At the MACE-MPA-0 (machine-learned potential) level, RuCo (P3m1) (+2% biaxial strain in the (0001) plane) shows a V/N of 12.9 Å³/atom.
At the DFT-PBEsol level, NaSi (C2/c) (+1.6% biaxial strain in the (001) plane) shows a maximum distance from Si to its first-shell neighbors of 2.481 Å and a perpendicular strain ε$_⊥$ along the (001) normal of -1.308 %.
At the DFT-r2SCAN level, ordered Si$_{1.5}$Ge$_{1.5}$N$_4$ (C2) shows a V/N of 10.4 Å³/atom.
At the DFT-PBE level, Sc3GaN4 (P4/mmm) (+1.2% shear strain between [100] and [001]) shows a theoretical energy gap of 0.22 eV.